Calculated properties

compound, symmetry, system, theory, remark, result
beta-Si3N4, -, "Au_{i} defect, charge -2, spin 1/2, about Cs symmetry, nucleus: N with 4 Si at 1.76 to 2.05 Å, 1.88 Å from the atom with the most spin", r2SCAN on HSE06 geometries, this charge is never the stable one; in a test radical the isotropic part was over 25% off the all-electron value, ¹⁴N isotropic hyperfine coupling constant 38.3 MHz; ¹⁴N anisotropic hyperfine constant b (A∥ = a + 2b) 7.14 MHz
hexagonal YRu3B2, P6/mmm, relaxed using the r2SCAN functional, LAK, -, "specific Sharvin conductance, (0001) plane 0.780 ×10¹⁵ S/m²; specific Sharvin conductance, (10-10) plane 0.592 ×10¹⁵ S/m²; specific Sharvin conductance, (11-20) plane 0.594 ×10¹⁵ S/m²; specific Sharvin conductance, (10-11) plane 0.741 ×10¹⁵ S/m²"
one vanadium atom on an unsupported 1H-phase TaS2 monolayer with one sulfur vacancy on the upper side, -, activated state for permeation through the membrane, rev-vdW-DF2, -, height relative to the layer mid-plane (negative below) -0.68 Å; electrons lost by V according to Bader charge analysis 1.07 e; Hirshfeld moment on V 0.00 μB; net spin moment 0 μB; shortest vanadium–sulfur distance 2.22 Å; shortest vanadium–tantalum distance 2.63 Å
isolated Cl⁰–Cd⁰ atom pair, -, "different orbitals for different spins, lowest state found", scalar-relativistic r2SCAN, the basis may hold a barely bound electron too tightly, ⟨S**2⟩ at r = 0.45 Å 0.75
cleavage of the Rh(O)H–H bond in gas-phase Rh(O)H2, -, -, ωB97M-V//ωB97X-D3(BJ), not checked against measurements, 0 K bond dissociation energy 2.46 eV
amorphous InGaZnO4, -, "Ga atom (neighbours O at 1.82, 1.84, 1.85 and 1.92 Å; nearest metal In at 3.03 Å; 2.58 Å from the defect) at interstitial H (charge 0; as H on metal; nearest metals Zn at 1.8 Å, Ga at 2.5 Å, Ga at 2.6 Å, Ga at 2.8 Å and Zn at 2.9 Å)", LAK on r2SCAN geometries, a learned potential made the glass; the structure isn't a minimum in HSE06; this form is never the stable one in HSE06, l = 0 component of the spin population in the atom's PAW augmentation sphere -0.002 electrons; p-electron spin moment of the atom within its PAW sphere -0.004 electrons; d spin density integrated over the atom's PAW sphere 0.000 electrons
P42/nmc-phase Hf0.5Zr0.5O2 with 3.12% Si cation substitution and uncompensated vacancies on 1.56% of the O sites, -, "cell and ions relaxed to zero stress, single Zr16Hf15SiO63 SQS cell", r²SCAN, not checked against measurements, average high-frequency dielectric constant ε∞ 5.04
"hydroxylated monoclinic ZrO2(-111), with 4.5 bridging OH per nm²", -, "MoCl5 adsorbed on a full inhibitor layer of bis(dimethylamino)dimethylsilane (bound by SiMe2(NMe2)2 + H* → SiC4H12N* + C2H7N; 2.3 per nm²), 1.33 nm² cell", optB88-vdW//r2SCAN+rVV10, not checked against measurements; the reference layer relaxed to a lower form, ΔE_ads for the molecularly adsorbed state (negative = stable) -0.57 eV